DFT results

Compound	Space group	System	Method	Remark	Result
ordered ZrS1.75Se0.25	#8	-	DFT-LDA	doubtful	mean electron effective mass 0.58 m_e
BaPb2F5I	#129	Bi_Pb (4-fold site), 1 in 8	DSH	-	calculated widest gap near the Fermi level 2.725 eV; calculated gap between filled and empty levels 1.627 eV; net spin moment of the cell 1 μB; largest spin moment on one atom 0.230 μB
Ta3Ge2	P4/mbm	-	PET-MAD-S 1.6 (machine-learned potential)	-	formation energy -0.34 eV/atom
(100)-oriented CaLa2ThN4 surface	#139	10.2 Å film	HSE	-	calculated smallest direct gap 1.947 eV
(11-20)-oriented Fe2PtNi surface	#166	3.9 Å film	HSE	doubtful: it includes the strain energy of another functional's geometry	surface energy 1.71 J/m2
CuGa5	#140	Ni_Cu, 1 in 4	DFT-LDA	-	density of states within about 0.4 eV of the Fermi level 0.277 states/eV per atom
rutile VO2	#136	Fe_V, 1 in 8	GGA-PBEsol	doubtful	substitution energy 2.91 eV
BaPdP	P63/mmc	-	GGA-PBEsol	-	bulk modulus 76 GPa
(11-20)-oriented NiAs-type NbS surface	-	8.1 Å film	SG4	-	calculated band gap 0.00 eV
TiS	#194	-	DFT-LDA	-	density of states within about 0.4 eV of the Fermi level 0.644 states/eV per atom
(100)-oriented Au2Zn3 surface	#43	4.6 Å film	r²SCAN+D4	-	surface energy 0.92 J/m2
Hf12ZrAl3	#123	Al_Hf^{0} (site 2 of 5), 32-atom cell, from the pure elements	SevenNet-0 (machine-learned potential)	-	formation energy -0.40 eV
Mg2Sc2Pd	#139	Mg_Pd^{0}, 25-atom cell	r²SCAN	-	mean outward shift of the defect site's first shell of neighbours 0.119 Å; largest shift of a host atom 0.205 Å
ZnSiSbAs	#24	-	PET-OMAD-S (machine-learned potential)	-	formation energy -0.03 eV/atom
HfPt3S8	#12	Bi_Pt (site 2 of 2), 1 in 9	HLE16	-	calculated widest gap near the Fermi level 0.248 eV; calculated gap between filled and empty levels 0.106 eV
Mg2SnGe3O6	Cm	-	r²SCANh	-	onset of strong absorption (10 per μm) 3.244 eV; reflectance at 589 nm 15.85 %; refractive index at 589 nm 2.323; extinction coefficient at 589 nm 0.000; refractive index at 193 nm 1.831; extinction coefficient at 193 nm 1.222